* Aurivillius-phase strontium bismuth tantalate in Cmc2_1, strontium-site erbium (Er_Sr): DFT-HSE06 shortest Er–O bond length, q = +1 2.34 Å, off-centre displacement of the Er atom at charge +1 0.21 Å